At the the study of adsorption in HSE06+D4 (starting from r²SCAN's structures) level, the (111) surface of Zr4Ni2N (Fd-3m) (remark: on one of two sides that nearly tie) shows a HSE06-D4 Ead of H of -1.02 eV. At the r²SCAN+U+rVV10 level, Ca₂MnF₆ (P4₂/mnm, #136) shows a shear modulus G of 22 GPa and a Young modulus of 60 GPa. According to HSE06, of the electrons alone, at long wavelengths, LuTiO₃Br (C2/m, #12) has a birefringence magnitude of 0.102 and an index of refraction of 2.073. According to DFT (r2SCAN), Pt₂ZnAl (P4/mmm, #123) has a shear modulus G of 77 GPa and a Young modulus of 204 GPa. At the DFT (r2SCAN) level, Sc₅SiSe₅ (C2/m, #12) shows an elongation of the Wulff shape of 1.06, a flatness of the equilibrium crystal shape of 1.093, an area fraction of the dominant facet family in the Wulff shape of 36 %, a ⟨γ⟩_Wulff of 0.60 J/m², a 5 nm particle formation energy of -1.633 eV atom⁻¹ and a particle sphericity from the Wulff construction of 0.82. According to DFT (r2SCAN), LuMnSn₂ (P2₁/m, #11) has a shear modulus G of 23 GPa and a Young modulus of 62 GPa. According to hybrid DFT (HSE06), Ho2S3 (Pnma) (remark: 4f levels left out) has a theoretical band gap of 1.37 eV. In the lab, Ho2S3 (monoclinic, P21/m) shows a band gap of 2.58 eV. According to the study of adsorption in HSE06 (starting from r²SCAN's structures), the HfRhGa (210) surface (Pnma, #62) has an O adsorption energy (HSE06) of -1.662 eV.